| Compound | Symmetry | Case | Functional | Remark | log₁₀ cv for 50% Br trapping at 100 °C (cv in vacancies per host atom) | log₁₀ cv for 50% Br trapping at 400 °C (cv in vacancies per host atom) | log₁₀ cv for 50% Br trapping at 800 °C (cv in vacancies per host atom) |
|---|---|---|---|---|---|---|---|
| CTa | Fm-3m, no. 225 | Br trapped at a vacancy of Ta | r2SCAN+rVV10 on rescaled r2SCAN geometries | not checked against measurements; the small cell strains the interstitial, raising its energy | -68.7 | -38.4 | -24.4 |
| AlCo | Pm-3m, no. 221 | Br trapped at a vacancy of Co | RPBE on rescaled r2SCAN geometries | not checked against measurements; run without spin, though r2SCAN would give the crystal moments; the small cell strains the interstitial, raising its energy | -64.3 | -35.6 | -22.4 |
| SiTi | Pnma, no. 62 | Br trapped at a vacancy of Si | RPBE on rescaled r2SCAN geometries | not checked against measurements; the lowest interstitial has a host atom off its site, which may take a high barrier to reach; in the undisturbed crystal it would dissolve less, bind to vacancies more strongly and perhaps move faster; the small cell strains the interstitial, raising its energy | -79.0 | -43.7 | -27.3 |
| RhSi | Pnma | Br trapped at a vacancy of Rh | PBEsol on rescaled r2SCAN geometries | not checked against measurements; the lowest interstitial has a host atom off its site, which may take a high barrier to reach; the small cell strains the interstitial, raising its energy | -50.3 | -27.7 | -17.3 |